Calculated properties

Mo2 O9 Zn3 (space group P21/m)
functional: HSE06
least vertical distance from the electrons' band to the next, near its edge, in HSE06, up to 5 eV: 0.08 eV